- Ra2PdO3 (radium palladium oxide) (Immm, No. 71), (100) surface, 7.9 Å thick layer: DFT-r2SCAN mean distance to the nearest neighbour 2.213 Å, distance between the film's outermost nuclei 6.334 Å, shortest distance between two atoms 2.069 Å
- Ca2RhF8 (calcium rhodium fluoride) (C2/m, No. 12), (001) surface, 12.7 Å thick layer: DFT-HSE06 mean distance to the nearest neighbour 1.999 Å, distance between the film's outermost nuclei 11.25 Å, shortest distance between two atoms 1.856 Å
- AlB2N3 (P6_3/mcm, No. 193), nanosheet, 3-layer stack: r²SCAN+rVV10 mean distance to the nearest neighbour 1.513 Å, height between the outermost atoms 7.050 Å, mean spacing of the layers 3.507 Å
- intermetallic Ir4Zn5, (110)-oriented film, approx. thickness: 11 Å, orientation: {100} (parent cubic basis), substitution: Ga for outermost Zn: DFT-PBEsol mean distance to the nearest neighbour 2.545 Å, height between the outermost atoms 10.09 Å, distance from a replaced site to the nearest atom of the rest of the film 2.543 Å
- Zr6PdSe2 (zirconium palladium selenide) (P-62m, No. 189), (10-10) surface, 12.9 Å thick layer: DFT-r2SCAN mean distance to the nearest neighbour 2.761 Å, distance between the film's outermost nuclei 11.33 Å, shortest distance between two atoms 2.623 Å
- intermetallic PdCu(10-10) slab (R-3m, No. 166), 9.3 Å thick layer: DFT-r2SCAN mean distance to the nearest neighbour 2.551 Å, distance between the film's outermost nuclei 8.352 Å, shortest distance between two atoms 2.463 Å
- CsK2At3(10-10) slab (P-3m1, No. 164), 13.5 Å thick layer: DFT-HSE06 mean distance to the nearest neighbour 3.549 Å, distance between the film's outermost nuclei 12.24 Å, shortest distance between two atoms 3.376 Å
- intermetallic Ru3Ir2NiAl2, (110)-oriented film, ~8 Å thick, indexed on the ordered crystal's axes, outermost Al replaced by Ti: DFT-PBEsol mean distance to the nearest neighbour 2.519 Å, height between the outermost atoms 6.316 Å, distance from a replaced site to the nearest atom of the rest of the film 2.502 Å